First-principles data

Task: estimate the GW (G0W0@HSE06) result for Ba<sub>2</sub>ZnO<sub>3</sub> in Immm (+1% uniaxial strain parallel to [100]).
Answer: calculated band gap 2.29 eV

Q: What does HSE06 give for Cu<sub>2</sub>TiN<sub>2</sub> in P-3m1?
A: The density of states within about 0.2 eV of the Fermi level is 0.117 states/eV per atom, the shear modulus (Hill average) is 94.46 GPa, the Young's modulus (Hill average) is 240.2 GPa, the elastic constant C11 is 373.5 GPa, the elastic constant C12 is 112.1 GPa and the elastic constant C13 is 119.4 GPa.